r2SCAN gives cubic Ni$_{13}$Zn$_{3}$ [Im$\bar{3}$m] a bulk modulus of 196 GPa.

G0W0@PBEsol gives hexagonal ScNi$_{5}$ [P6/mmm] a lifetime of electrons at 2 eV by G0W0 from PBEsol of 7.0 fs, an inelastic mean free path of electrons at 2 eV by G0W0 from PBEsol of 2.1 nm, an inelastic mean free path of electrons at 5 eV by G0W0 from PBEsol of 1.0 nm, a lifetime of holes at 2 eV by G0W0 from PBEsol of 1.7 fs, an inelastic mean free path of holes at 2 eV by G0W0 from PBEsol of 0.3 nm and a ratio of majority to minority electrons' paths at 2 eV by G0W0 from PBEsol of 1.56.

r2SCAN, quasi-harmonic to first order gives trigonal Co$_{4}$Ni$_{7}$Cu [P$\bar{3}$m1] a mean linear thermal expansion at 300 K by r2SCAN of 11.8 10⁻⁶/K, a mean linear thermal expansion from 300 to 1000 K by r2SCAN of 12.6 10⁻⁶/K, a mean Grüneisen parameter at 300 K by r2SCAN of 2.02 and a thermal pressure coefficient at 300 K by r2SCAN of 7.43 MPa/K.

r2SCAN's bands fitted to HSE06's (with spin-orbit coupling) gives orthorhombic tungsten sulfoselenide [Pnma] (temperature: 300, bands: hse06, carriers: holes, doping: 19) a band gap of the bands used, in HSE06 with spin-orbit coupling of 1.45 eV.

r2SCAN gives the monoclinic Li$_{2}$PdO$_{3}$ (001) surface [C2/m] a surface energy of 1.04 J/m².

r2SCAN predicts that CaTm2Te4 [P2/m] has a bulk modulus of 36 GPa.

Boltzmann equation in r2SCAN predicts that hexagonal Sr$_{3}$(BO$_{3}$)P [P6$_{3}$/mmc] has a share of the lattice thermal conductivity that is tunnelling between modes in r2SCAN at 300 K of 5.88 %, a ratio of the best direction's lattice thermal conductivity to the worst's at 300 K by the Boltzmann equation in r2SCAN of 1.04, a lattice thermal conductivity in its worst direction at 300 K by the Boltzmann equation in r2SCAN of 2.93 W/(m K), a mean width of the phonons, as a share of their frequency, in r2SCAN at 300 K of 2.3 % and a mean lattice thermal conductivity at 300 K by the Boltzmann equation in r2SCAN of 3.01 W/(m K).

r2SCAN gives cubic AcMnO$_{3}$ [Pm$\bar{3}$m] a shear modulus of 98 GPa and a Young's modulus of 249 GPa.

r2SCAN gives Sm2Fe5Co12C [C2/m] a volume of 12.8 Å³ per atom.

r2SCAN gives monoclinic BaSrLuBiO$_{6}$ [Pc] (remark: without LO-TO splitting) a top optical phonon of 675 cm⁻¹.

r2SCAN predicts that rhombohedral Sc$_{2}$TlS [R$\bar{3}$m] has a volume of 21.0 Å³ per atom.

r2SCAN gives the (100) surface of L10 CoPt [P4/mmm] a work function of 4.67 eV.

r2SCAN+rVV10 gives tetragonal LaAgIn$_{5}$ [P4/mmm] a net moment of 0.00 μB per atom.

r2SCAN+rVV10 predicts that the (011) surface of NbI2Br2 [Immm] has an ionization potential of 6.25 eV.

r2SCAN, with HSE06's ε∞ gives gadolinium aluminate perovskite [Pnma] a highest vibration at Γ, with the longitudinal shift of 753 cm⁻¹ and a largest principal refractive index of 2.00.

r2SCAN gives the (11-21) surface of CaZn5 [P6/mmm] a surface energy of 1.02 J/m².